Calculated properties

compound & space group & system & theory & r2SCAN molecular adsorption energy of H2 [eV] \\
\hline
ThPb & Fm-3m & (100) surface & DFT (r2SCAN) & -0.17 \\